amorphous InGaZnO4, Zn atom (neighbours O at 1.92, 1.96, 2.11 and 2.20 Å; nearest metal Ga at 2.78 Å; 2.53 Å from the defect) at interstitial H (charge +1; as a hydroxyl; nearest metals Zn at 2.4 Å, Zn at 2.5 Å, Zn at 2.5 Å, In at 2.7 Å and Ga at 2.9 Å)
functional: HSE06 on r2SCAN geometries
remark: such values missed their lab check; a learned potential made the glass
⁶⁷Zn quadrupolar coupling constant C_Q: 30.2 MHz
EFG tensor asymmetry: 0.81